First-principles data

Mo Σ7(123) GB + C_i (site 1) by r²SCAN → per-defect segregation energy -1.75 eV, grain boundary formation energy 0.515 J/m2, excess volume 0.339 Å, GB resistance-area product (RA) 0.8913 fΩ m²
C-doped Ru (10-12) grain boundary (dopant at interstitial position 1, large-volume Ru site vacant, cell enlarged 2-fold) by r²SCAN → per-defect segregation energy -0.702 eV, grain boundary formation energy 1.66 J/m2, excess volume 0.588 Å, GB resistance-area product (RA) 0.6714 fΩ m²